compound	space group	theory	result
Nd3FeGaSe7	P63	DFT (r2SCAN)	energy separation to the next valence band of the same spin 0.60 eV
Nb$_2$Sc$_3$C$_4$	C2/m, No. 12	DFT (r2SCAN)	unscreened Drude plasma energy 2.55 eV; smallest eigenvalue of the unscreened plasma frequency tensor 2.07 eV; ħω of the lowest plasmon 15.36 eV; solar absorptance of an opaque sample 54 %; T$_{vis}$ of a 10 nm film 32 %; hyperbolic bandwidth 0.00 eV